Calculated properties

B in bcc Mo (at the Σ13 (431)[-111] STGB), interstitial, 0.99 solute atoms per nm²; r2SCAN meta-GGA; minimum B–Mo separation: 2.20 angstrom; Bader charge of the B solute: -1.02 e; grain boundary expansion relative to the clean boundary, measured along the boundary normal: 0.04 angstrom